DFT results

According to transition-state theory on rev-vdW-DF2//r2SCAN+rVV10, Mo(C6H6)2 adsorbed on a-SiO2 with a surface OH coverage of 4.1 per nm² (1.45 nm² cell, gas at 10 Pa) (remark: not checked against measurements; a structure isn't fully relaxed; one patch of a glass that a learned potential made; the slab has a lower form) has a log10 of the equilibrium fractional coverage by the intact molecule, ignoring reactions (250 °C) of -4.8.